formula & space group & system & method & remark & result \\
\hline
Nb2Se3 & #11 & -1.5% biaxial strain in the (001) plane, other dimensions held & r2SCAN & - & average DOS within approximately ±0.2 eV of the Fermi level 0.448 states/eV per atom; total energy per atom referenced to zero strain 5.577 meV per atom; mean in-plane stress σ_∥ (positive = tensile) -2.718 GPa \\
cesium copper trichloride & #194 & - & LDA & - & average DOS within approximately ±0.2 eV of the Fermi level 1.065 states/eV per atom \\
NbS8Ti2V & #47 & - & PBE & - & density 3.516 g/cm^3; average nearest-neighbor distance ⟨d_NN⟩ 2.371 Å; lattice parameter a 3.350 Å; b-axis lattice constant 8.342 Å; unit-cell edge length c 8.383 Å; mean distance between the sulfur site and the 3 closest atoms 2.415 Å \\
Sc2InN3 & C2/m & -2.4% biaxial strain in the (001) plane, other dimensions held & LDA & - & average nearest-neighbor distance ⟨d_NN⟩ 2.171 Å; distance from nitrogen to the closest atom in its first coordination shell 2.152 Å; maximum distance from N to its first-shell neighbors 2.345 Å \\
InAlN2 & P-6m2 & - & PBE & - & cell volume per atom 13.0 Å³/atom \\
C2HfTa & #12 & C2/m order & PBE & - & heat of formation -0.84 eV/atom \\
SiGe & I-4m2 & - & PET-OMat-S (machine-learned potential) & - & cell volume per atom 22.0 Å³/atom \\
HfSi4Zr3 & #6 & +3.6% shear strain between [100] and [010] & PET-OMat-S (machine-learned potential) & - & total energy per atom referenced to zero strain 5.023 meV per atom; shear stress component 2.568 GPa \\
Ag2O2Zn & #14 & - & PBE & - & density 6.929 g/cm^3; average nearest-neighbor distance ⟨d_NN⟩ 2.058 Å; lattice parameter a 8.379 Å; b-axis lattice constant 5.773 Å; unit-cell edge length c 6.206 Å; lattice angle β of the conventional cell 90.58 ° \\
SeTeZr & - & two-dimensional (2D) nanosheet & PBE & - & heat of formation -0.99 eV/atom \\
GaAlAs2 & Cm & - & r2SCAN & - & electron effective mass 0.13 m_e \\
LiFePO4 & Pnma & +1.6% biaxial strain in the (100) plane & PET-OMat-S (machine-learned potential) & not the ground state & total energy per atom referenced to zero strain 2.536 meV per atom; mean in-plane stress σ_∥ (positive = tensile) 2.297 GPa \\